bixbyite indium oxide in Ia-3, Si_i center, in the q = +4 charge state by DFT (r2SCAN) -> on-site IFC of Si (softest axis) 41.8 eV/Å², on-site force constant of Si along the intermediate principal axis 46.9 eV/Å², maximum principal value of the onsite force-constant tensor Φii of the silicon atom 50.2 eV/Å²